According to r2SCAN on HSE06 geometries, C on Al's site next to Ca on Al's site in alpha-Al2O3 in R-3c (charge +1, spin 1/2, about C1 symmetry, nucleus: Al with 6 O at 1.80 to 2.00 Å, 1.8 Å from the atom with the most spin) (remark: a lower, rearranged state exists; the isotropic part lacks core polarization) has an a_iso(²⁷Al) of -19.2 MHz and a ²⁷Al anisotropic hyperfine constant b (A∥ = a + 2b) of 1.20 MHz.

At the r2SCAN on HSE06 geometries level, the Ti-Ge pair (TiAl–GeAl) in 2H-aluminium nitride (charge +1, spin 1/2, about Cs symmetry, nucleus: Al with 4 N at 1.88 to 1.91 Å, 3.02 Å from the atom with the most spin) (remark: the isotropic part lacks core polarization) shows an a_iso(²⁷Al) of 21.9 MHz and a ²⁷Al anisotropic hyperfine constant b (A∥ = a + 2b) of 0.88 MHz.